First-principles data

Rb2Sr(TeO3)2 (R-3)
functional: r2SCAN
magnetic moment: 0.00 μB per atom

CuAlBr4 (P-42c)
functional: r2SCAN
magnetic moment: 0.00 μB per atom

orthorhombic perovskite sodium zinc fluoride
functional: r2SCAN
magnetic moment: 0.00 μB per atom

CsLa2Te3 (cesium lanthanum telluride) (R3m)
functional: r2SCAN
magnetic moment: 0.00 μB per atom